Calculated properties

V<sub>7</sub>Ir [I4/mmm] was studied in PET-OMat-S (machine-learned potential), where its bulk modulus B equals 203 GPa.